First-principles data

At the DFT-r2SCAN level, Sn substituting for Mg (Sn_Mg) in magnesia (defect charge of +2) shows a Sn displacement from the ideal lattice site of 0.00 Å.
At the ωB97X-D3(BJ) level, the transition state of the gas-phase protolysis WH2Cp2 + N2H4 → WH2(NH2NH)Cp + CpH (singlet path) shows a H-C distance (forming bond) of 1.35 Å and a Mayer bond index for the forming H-C bond of 0.53.
At the RPBE ΔSCF on r2SCAN+rVV10 geometries level, a surface Ta atom (bonded to 3 N, and to N and F of the adsorbate; 0.3 Å above the adsorbate-free surface's top heavy atom) beside reacted NF3 (split into N (on Ta) and 3 × F (on Ta)) on adsorbate-free cubic-phase TaN(100) with structural distortion (0.65 nm⁻² coverage) (remark: its lab check passed, but had no case like this; the thin slab distorts; the surface is metastable, as it has a lower form; the slab is probably too thin, so it may be 0.4 eV off; other products may be lower) shows a Ta 4f7/2 CLS relative to the substrate component of 0.77 eV.
According to rev-vdW-DF2, the reaction Ir(acac)(CO)2* → Ir(CH3C(O)CC(CH3)O)(CO)2* + H* on Ir(211) (acac: acetylacetonate) (remark: this method missed its lab check) has an energy barrier for the surface reaction from the adsorbed initial state of 1.04 eV and a TS energy vs. gas-phase reactant of -3.32 eV.
According to RPBE on rescaled rev-vdW-DF2 geometries, one Sb-for-Si substitution 5.6 Å deep in ZrSi2(021) with Si termination (axes c < a < b) (remark: the same calculation in rev-vdW-DF2 missed its lab check on pure metals) has a formation energy of substitutional Sb at the Si site relative to SbH3(g) − 3/2 H2(g) and Si(s) of 0.32 eV.
At the transition-state theory on r2SCAN+rVV10 level, the reaction O-H* + Hf(NO3)4 → O-Hf(NO3)3* + HNO3 on β-Si3N4(0001) with 6.0 OH and 6.0 NH per nm² (1.50 nm² cell, gas at 10 Pa) (remark: this method missed its lab check on sticking probabilities; the slab has a lower form) shows a log10(k_rev/s⁻¹) at 250 °C of 12.8 and a log10 of the reaction probability per surface collision at 250 °C of -1.0.
At the LAK on r2SCAN geometries level, an O atom (bonded to 1 Ga and 3 Zn; 3.98 Å from the defect) at interstitial H (charge -1; as H on metal; nearest metals Zn at 1.7 Å, In at 1.9 Å, Ga at 2.9 Å, In at 3.1 Å and Ga at 3.5 Å) in amorphous InGaZnO4 (cooled at 270 K/ps) (remark: such values missed their lab check; a learned potential made the glass; usually not the lowest form at this charge; includes a lasting rearrangement of the glass) shows a ¹⁷O NMR quadrupolar coupling parameter C_Q of -3.09 MHz.
At the TASK level, H_i point defect near the interface of a-HfO2 on a-InGa3Zn2O8 (depth of 1.4 Å in amorphous InGa3Zn2O8 from interface 1, 1 O neighbor(s) in charge state +1, 1 In and 1 Zn neighbor(s) in charge state -1) (remark: one site in one model; one charge is only metastable; the same calculation in HSE06 missed its lab check) shows a +1/0 trap level above the valence band edge of amorphous InGa3Zn2O8 of 5.30 eV.
According to HSE06 on r2SCAN geometries, an In atom (bonded to 6 O; 2.88 Å from the defect) at interstitial H (charge -1; as a hydroxyl; nearest metals Ga at 2.3 Å, In at 2.4 Å, In at 2.6 Å, Zn at 2.7 Å and In at 2.9 Å) in a-In–Ga–Zn–O with cation ratio In:Ga:Zn = 2:1:2 (remark: such values missed their lab check, which had only other elements; a learned potential made the glass; metals trap two of the electrons, and in HSE06 such forms are almost never as stable as charge +1) has a ¹¹⁵In NQCC (C_Q) of 161 MHz.
According to r2SCAN-D4//ωB97X-D3(BJ), the dissociation of HfCl3(OH) into HfCl2(OH) and Cl in the gas phase (remark: not checked against measurements) has a BDE(0 K) of 5.28 eV.
At the DD-RSH-CAM level, interstitial Cu (Cu_i) in rhombohedral BTO (remark: a lower state may be missing; this method missed its lab check on levels) shows a zero-phonon line for hole capture in charge state +1 of 3.83 eV, a structural relaxation energy after a defect of charge +1 captures a hole of 1.54 eV, an average phonon energy for hole capture in charge state +1 of 62 meV, a lower limit of the Huang-Rhys parameter for hole capture at q = +1 of 24.7, a classical barrier ΔEb for non-radiative hole capture in the +1 charge state of 0.85 eV and an emission maximum assuming radiative hole capture by a center of charge +1 of 2.29 eV.
According to rev-vdW-DF2, solid-phase Cr(CO)6 (molecular crystal, SG Pnma, 4 f.u./primitive cell) has an average Cr–C bond length of 1.895 Å, a minimum intermolecular O–C distance of 3.14 Å, a smallest intermolecular C–C separation of 3.63 Å, a smallest intermolecular O–O separation of 3.17 Å and a minimum intermolecular Cr–O distance of 3.94 Å.